At the rev-vdW-DF2//r2SCAN+rVV10 level, bis(ethylcyclopentadienyl)ruthenium adsorbed on a full inhibitor layer of butanethiol (bound by BuSH + OH* → C4H9S* + H2O; 5.5 per nm²) on hydroxylated wurtzite ZnO(0001), with 5.6 bridging OH per nm² (1.44 nm² cell) (remark: not checked against measurements; the polar slab has an unscreened field) shows a molecular adsorption energy (negative if bound) of -0.42 eV. At the r2SCAN+rVV10 level, HfCl4 adsorbed on a full inhibitor layer of aniline (bound by aniline → C6H6N* + ½ H2; 3.4 per nm²), less one molecule per cell, on bare WC(0001), ending in W (0.88 nm² cell) (remark: not checked against measurements; the layer has a lower form) shows a molecular adsorption energy (negative if bound) of -1.97 eV. According to ωB97M-V//r2SCAN+rVV10, (1-ethyl-1,4-cyclohexadiene)(ethylbenzene)ruthenium adsorbed on amorphous Al2O3 with 7.2 F per nm² (1.11 nm² cell) (remark: not checked against measurements; one patch of a glass that a learned potential made; the slab has a lower form) has a molecular adsorption energy (negative if bound) of -1.53 eV. At the HSE06-D3(BJ)//r2SCAN+rVV10 level, H2 adsorbed on Cu2O(100) with 5.6 bridging OH per nm² (a model of copper's native oxide), carrying the product of O-H* + Ru(EtCp)(NC4H4) → O-Ru(EtCp)* + pyrrole (1.43 nm² cell) (remark: not checked against measurements; the precursor's own reaction is doubtful) shows a molecular adsorption energy (negative if bound) of -0.14 eV. At the optB88-vdW//r2SCAN+rVV10 level, tetrakis(dimethylamido)hafnium adsorbed on a full inhibitor layer of aniline (bound by aniline → C6H6N* + ½ H2; 2.7 per nm²), less one molecule per cell, on W (110), bare (1.48 nm² cell) (remark: not checked against measurements) shows a molecular adsorption energy (negative if bound) of -1.17 eV. At the ωB97M-V//r2SCAN+rVV10 level, tricarbonyl(cycloheptatriene)molybdenum adsorbed on amorphous HfO<sub>2</sub> with 6.7 OH/nm² (1.19 nm² cell) (remark: not checked against measurements; one patch of a glass that a learned potential made) shows a molecular adsorption energy (negative if bound) of -1.26 eV. At the optB88-vdW//r2SCAN+rVV10 level, HfCl4 adsorbed on a full inhibitor layer of acetone (bound by acetone → C3H5O* + ½ H2; 4.4 per nm²) on bare Ru(0001) (1.57 nm² cell) (remark: not checked against measurements; it binds more strongly between the inhibitors; the inhibitors move aside, over an unknown barrier) shows a molecular adsorption energy (negative if bound) of -0.81 eV. According to rev-vdW-DF2//r2SCAN+rVV10, bis(acetylacetonato)dicarbonylruthenium adsorbed on Cu (111), bare (1.48 nm² cell) (remark: this method missed its lab check on desorption; the adsorbed molecule has a nearly broken bond) has a molecular adsorption energy (negative if bound) of -1.12 eV. According to r2SCAN+rVV10, HfCl4 adsorbed on a full inhibitor layer of aniline (bound by aniline → aniline*; 1.3 per nm²) on bare Ir(111) (1.59 nm² cell) (remark: not checked against measurements) has a molecular adsorption energy (negative if bound) of -2.98 eV. According to r2SCAN+rVV10, bis(ethylcyclopentadienyl)ruthenium adsorbed on a full inhibitor layer of (dimethylamino)dimethyl(octyl)silane (bound by SiMe2(nOct)(NMe2) → SiC12H28N* + ½ H2; 1.1 per nm²) on clean TiN(100) surface (1.78 nm² cell) (remark: not checked against measurements; its electronic state is in doubt) has a molecular adsorption energy (negative if bound) of -0.68 eV. At the optB88-vdW//r2SCAN+rVV10 level, H2 adsorbed on hydroxylated monoclinic ZrO2(-111), with 4.5 bridging OH per nm², carrying the product of O-H* + Mo(NMe2)4 → O-Mo(NMe2)3* + HNMe2 (1.33 nm² cell) (remark: not checked against measurements; a bond of the adsorbed molecule is much longer than in the gas; includes a rearrangement of the surface; the precursor's own reaction is doubtful) shows a molecular adsorption energy (negative if bound) of -0.14 eV. According to HSE06-D3(BJ)//r2SCAN+rVV10, H2 adsorbed on β-Si3N4(0001) with 6.0 OH and 6.0 NH per nm², carrying the product of O-H* + RuCpEt(CO)2 → O-Ru(C5H5)(CO)2* + C2H6 (1.50 nm² cell) (remark: not checked against measurements; the slab has a lower form) has a molecular adsorption energy (negative if bound) of -0.10 eV. At the rev-vdW-DF2//r2SCAN+rVV10 level, tris(tert-butoxy)(hydroxy)silane adsorbed on a full inhibitor layer of (dimethylamino)trimethylsilane (bound by SiMe3(NMe2) + H* → SiC3H9* + C2H7N; 2.8 per nm²) on amorphous SiO2 with 4.1 OH per nm² (1.45 nm² cell) (remark: not checked against measurements; one patch of a glass that a learned potential made; the slab has a lower form) shows a molecular adsorption energy (negative if bound) of -0.68 eV. According to r2SCAN+rVV10, MoCl5 adsorbed on 4H-SiC(0001) surface with each outermost Si atom capped by a single H (0.98 nm² cell) (remark: not checked against measurements; on the hexagonally stacked one of this polytype's two terraces) has a molecular adsorption energy (negative if bound) of -0.36 eV. According to r2SCAN+rVV10, tris(tert-butoxy)(hydroxy)silane adsorbed on a full inhibitor layer of aniline (bound by aniline → C6H6N* + ½ H2; 2.6 per nm²) on Mo (110), bare (1.54 nm² cell) (remark: not checked against measurements) has a molecular adsorption energy (negative if bound) of -1.01 eV. According to HSE06-D3(BJ)//r2SCAN+rVV10, MoCl5 adsorbed on hydroxylated h-La<sub>2</sub>O<sub>3</sub>(0001) with 10.0 OH nm⁻² (1.20 nm² cell) (remark: not checked against measurements; includes a rearrangement of the surface; the slab has a lower form; the surface has many forms, and lower ones may exist) has a molecular adsorption energy (negative if bound) of -4.85 eV.